## adsorbate-free AlN(11-20), reaction Ga(C2H5)3(g) → Ga(C2H5)2* + C2H5* (dissociative adsorption; Ga(C2H5)2 goes to the N atom and C2H5 to the Al atom) at two bonded surface atoms (bare Al and bare N), 1.07 nm² supercell
r2SCAN+rVV10 results
remark: charges from the smooth valence density
Bader charge on the reacting N atom in the transition state: -2.22 e
Bader charge on the reacting Al atom in the transition state: 2.39 e
Bader charge on the reacting Ga atom in the transition state: 1.34 e
Bader charge on the reacting C atom in the transition state: -0.67 e

## clean InN(000-1)-2×2 with In adatoms, reaction Ga(CH3)3(g) → Ga(CH3)2* + CH3* (dissociative adsorption; Ga(CH3)2 goes to the N rest atom and CH3 to the In adatom) at an adatom and the nearest rest atom (bare In and bare N), 1.30 nm² cell
r2SCAN+rVV10 results
Bader charge of the reacting N atom at the transition state: -1.55 e
Bader charge of the reacting In atom at the transition state: 1.37 e
Bader charge of the reacting Ga atom at the transition state: 1.43 e
Bader charge of the reacting C atom at the transition state: -0.51 e

## amorphous HfO<sub>2</sub> with an areal OH density of 6.7 groups/nm², reaction O-Hf(C5H5)(NMe2)2* + H2O → O-Hf(C5H5)(NMe2)(OH)* + HNMe2 (co-reactant's ligand exchange; following O-H* + HfCp(NMe2)3 → O-Hf(C5H5)(NMe2)2* + HNMe2; the grafted Hf is bonded to one O and one OH of the surface), 1.19 nm² surface cell
r2SCAN+rVV10 results
remark: one patch of a glass that a learned potential made
Bader charge of the reacting N atom at the transition state: -1.24 e
Bader charge of the reacting O atom at the transition state: -1.24 e
Bader charge of the reacting H atom at the transition state: 0.62 e

## 4H-SiC (0001) surface with the remaining sites H-covered, reaction H(g) + NH2* → NH* + H2(g) (abstraction by a radical) at a surface Si atom, neighbouring Si site occupied by H, cell area 0.98 nm²
r2SCAN+rVV10 results
Bader charge of the reacting N atom at the transition state: -1.30 e